DFT results

Crystal	Symmetry	Theory	ΔE_f [eV atom⁻¹]
Mo4N5Y	Pbcm	DFT (r2SCAN)	-0.8
Sb2Sr	P21/m	r2SCANh	-0.8
SrCaAu2As2	Pnnm	r2SCAN+rVV10	-1.0
F2SeW	P3	r2SCAN+U+rVV10	-1.7
CoGaO5Sr2	P1	r2SCAN+U	-2.4
VW2	P-3m1	DFT (r2SCAN)	-0.1
CoGa6O	P-4	DFT (r2SCAN)	-0.4
ilmenite-type silver metaantimonate	-	DFT (r2SCAN)	-1.1
Pd2Al3O7	P3	DFT (r2SCAN)	-2.2
Li6SiTi	P4/mmm	DFT (r2SCAN)	0.0
B2F3O3Sb	Cm	r2SCAN+rVV10	-2.5
CoMnNd2O6	C2/c	r2SCAN+U	-2.8